Calculated properties

compound & space group & functional & result \\
\hline
Cs3NiO2(O2)2 & C2/m & r²SCAN+U & calculated least direct gap 0.68 eV \\
LiIrSiO4 & Imma & r2SCAN & magnetic moment 0.00 μB per atom \\
hexagonal Ni1 Po1 & P6$_{3}$/mmc & PBEsol+DMFT at 600 K with a fixed double counting & magnetic ions' share of the states at the poorer edge of the gap by DMFT, taken as 0 if there is no gap or a wide band sets it 0.0 % \\
LiInS2 & R-3m & r2SCAN & formation energy -1.09 eV per atom \\